Se3S (P31) | PBEsol | lattice parameter a 8.184 Å | unit-cell edge length c 4.951 Å
tetragonal perovskite SrRuO3 (I4/mcm) | PBEsol | lattice parameter a 5.482 Å | unit-cell edge length c 7.904 Å | crystallographic density D_x 6.620 g/cm3 | mean nearest-neighbor separation 2.084 Å | mean nearest-neighbour (NN) distance of strontium for a coordination number of 12 2.767 Å; vs measured: SrRuO3 (orthorhombic, Pnma): density = 6.484 g/cm³
InGaAlAs3 (P3m1), Si_{In}, 1 in 4 | PBEsol | lattice parameter a 4.100 Å | unit-cell edge length c 9.963 Å | average bond length at the dopant site (4 nearest neighbors) 2.395 Å | change in average atomic volume -1.811 %
alpha-Zr, Ti_{Zr}, 1 in 36 | r2SCAN | lattice parameter a 3.238 Å | unit-cell edge length c 5.140 Å | average bond length at the dopant site (12 nearest neighbors) 3.171 Å | change in average atomic volume -0.697 %
HfTiO4 (P2/c), Bi_{Ti}, 25% Bi | PBEsol | lattice parameter a 5.550 Å | b 5.552 Å | unit-cell edge length c 5.923 Å | average bond length at the dopant site (6 nearest neighbors) 2.184 Å | change in average atomic volume 5.755 %
Ba2TiSnO6 (Fm-3m) | PBEsol | lattice parameter a 8.103 Å | crystallographic density D_x 6.707 g/cm3 | mean nearest-neighbor separation 2.164 Å | mean nearest-neighbour (NN) distance of barium for a coordination number of 12 2.865 Å
SnSi5C6 (P3m1) | PBEsol | lattice parameter a 3.157 Å | unit-cell edge length c 15.58 Å
Sn2PbSi (P21/m) | r2SCAN | lattice parameter a 7.860 Å | b 4.473 Å | unit-cell edge length c 7.864 Å
LaAgZnAs2 (P3m1) | PBEsol | lattice parameter a 4.290 Å | unit-cell edge length c 6.901 Å | crystallographic density D_x 6.975 g/cm3 | mean nearest-neighbor separation 2.667 Å | minimum interatomic distance 2.573 Å
rock-salt SnTe (Fm-3m) | PBE | lattice parameter a 6.406 Å | crystallographic density D_x 6.224 g/cm3 | mean nearest-neighbor separation 3.203 Å | mean nearest-neighbour (NN) distance of tin for a coordination number of 6 3.203 Å; vs measured: a = 6.298 Å (cubic), density = 6.15 g/cm³ (solid at the melting point)
Mg4SiGe (R-3m), Li_{Mg} (next to 1 Ge and 3 Si), under +1.6% of biaxial strain in the (0001) plane ({111} on the underlying cubic axes), 6.25% Li | PBE | lattice parameter a 4.590 Å | unit-cell edge length c 21.82 Å | average bond length at the dopant site (4 nearest neighbors) 2.794 Å | change in average atomic volume -0.624 %
HfSnS4 (Cm) | PBE+D3(BJ) | lattice parameter a 6.298 Å | b 3.638 Å | unit-cell edge length c 11.70 Å | crystallographic density D_x 5.272 g/cm3 | mean nearest-neighbor separation 2.560 Å | mean nearest-neighbour (NN) distance of sulfur for a coordination number of 3 2.561 Å
3C-GaP | PBE | lattice parameter a 5.503 Å | crystallographic density D_x 4.013 g/cm3 | mean nearest-neighbor separation 2.383 Å | mean nearest-neighbour (NN) distance of phosphorus for a coordination number of 4 2.383 Å; vs measured: a = 5.449 Å (zincblende), density = 4130 kg/m³, or 4.13 g/cm³ (cubic -43m)
W2Se3Te (P3m1), As_{Se} (site 3 of 3), 16.7% As | PBE+D3(BJ) | lattice parameter a 3.330 Å | unit-cell edge length c 12.92 Å | average bond length at the dopant site (3 nearest neighbors) 2.557 Å | change in average atomic volume -1.067 %
Cu2ScAlO4 (P2/m) | PBEsol | lattice parameter a 5.280 Å | b 3.026 Å | unit-cell edge length c 5.928 Å | lattice angle β of the conventional cell 107.5 °
Zr2HCl (P-4m2), Ti_{Zr}, 1 in 16 | PBE | lattice parameter a 3.205 Å | unit-cell edge length c 6.606 Å | average bond length at the dopant site (2 nearest neighbors) 1.879 Å | change in average atomic volume -0.959 %
In3Al2PAs4 (Cm), Ga substituting for Al (site 2 of 2), 1 in 6 | PBEsol | lattice parameter a 7.204 Å | b 4.160 Å | unit-cell edge length c 17.16 Å | average bond length at the dopant site (4 nearest neighbors) 2.498 Å | change in average atomic volume -0.010 %
Cd6SnSb (P4/mmm) | PBEsol | lattice parameter a 5.654 Å | unit-cell edge length c 5.887 Å
TiO (P-6m2) | PBEsol | lattice parameter a 2.790 Å | unit-cell edge length c 2.796 Å | crystallographic density D_x 5.626 g/cm3 | mean nearest-neighbor separation 2.133 Å | minimum interatomic distance 2.133 Å; vs measured: TiO (phase not stated): density = 4.93 g/cm³
CdZnSSe (Cm), under +1.5% of biaxial strain in the (11-20) plane (on the ordered crystal's own axes) | LDA | lattice parameter a 7.008 Å | b 3.927 Å | unit-cell edge length c 13.46 Å
SrFeCO2 (P4/mmm), Cr_{Fe}, 1 in 6 | PBE | lattice parameter a 4.027 Å | unit-cell edge length c 3.714 Å | average bond length at the dopant site (6 nearest neighbors) 1.923 Å | change in average atomic volume 0.646 %
Ba2ZrTiO6 (P4/mmm) | LDA | lattice parameter a 5.710 Å | unit-cell edge length c 4.073 Å | crystallographic density D_x 6.373 g/cm3 | mean nearest-neighbor separation 2.159 Å | mean nearest-neighbour (NN) distance of barium for a coordination number of 12 2.864 Å
theta-Al2O3 (C2/m), Ga_{Al} (4-fold site), 1 in 12 | PBE | lattice parameter a 11.97 Å | b 2.949 Å | unit-cell edge length c 5.689 Å | average bond length at the dopant site (4 nearest neighbors) 1.854 Å | change in average atomic volume 0.942 %
Ga2AlAs3 (Imm2), Bi substituting for As (next to 1 Al and 3 Ga), under +0.75% of biaxial strain in the (001) plane, 1 in 15 | PBEsol | lattice parameter a 4.044 Å | b 12.12 Å | average bond length at the dopant site (4 nearest neighbors) 2.658 Å | change in average atomic volume 1.437 %